Within r2SCAN, Mo(Cr) Σ3 (112)/[11̄0] symmetric tilt grain boundary, bcc Mo host with Cr at the boundary (substituting on the most compressed Mo site, one solute atom per 0.73 nm²) (remark: this method missed its lab check) is found to have a segregation energy from a substitutional site in bulk Mo (negative if bound) of 0.03 eV.

Within r2SCAN, Zn segregant at the coincidence interface between Mo(110) and β-Si₃N₄(0001) (substituting on the most compressed Mo site, one solute atom per 1.05 nm², matched at 15:2 surface cells, rotated by 19.5°, Si3N4 strained by 3.6% and 1.5%) (remark: not checked against measurements; an idealized interface, with no sites tried inside the Si3N4) is found to have a segregation energy from a substitutional site in bulk Mo (negative if bound) of 0.39 eV.